We ran DFT-r2SCAN on Na₂BiAcF₈ (Pmmm, #47) and found that its dNN(Bi–F) is 2.35 angstrom, its dNN(Na–F) is 2.41 angstrom and its dNN(Ac–F) is 2.47 angstrom.
We ran DFT-r2SCAN on Ti3Co2Pt (P4/mmm) and found that its dNN(Ti–Co) is 2.59 angstrom and its dNN(Ti–Pt) is 2.71 angstrom.
When Co₃Ni₃Pt (P6₃/m, #176) is calculated with DFT-r2SCAN, the first-neighbor distance r(Ni–Ni) is 2.45 angstrom, the dNN(Co–Ni) is 2.48 angstrom and the dNN(Co–Pt) is 2.52 angstrom.
We ran r2SCAN+rVV10 on AgPuSe₂ (P-42₁m, #113) and found that its dNN(Ag–Se) is 2.73 angstrom and its dNN(Pu–Se) is 2.89 angstrom.
We ran r2SCAN+rVV10 on Ba₂Ag₄Bi₃Sb (P-4m2, #115) and found that its dNN(Ag–Bi) is 2.79 angstrom, its dNN(Ag–Sb) is 2.90 angstrom and its dNN(Ba–Bi) is 3.69 angstrom.
When Ca₄AuGa (C2/c, #15) is calculated with DFT-r2SCAN, the dNN(Ca–Au) is 3.03 angstrom and the dNN(Ca–Ga) is 3.04 angstrom.
When Sc₃P₂S (Immm, #71) is calculated with DFT-r2SCAN, the dNN(Sc–P) is 2.61 angstrom and the dNN(Sc–S) is 2.64 angstrom.
When Li₂Ba₂PuO₆ (R-3m, #166) is calculated with DFT-r2SCAN, the dNN(Li–O) is 1.80 angstrom, the dNN(Pu–O) is 2.06 angstrom and the dNN(Ba–O) is 2.85 angstrom.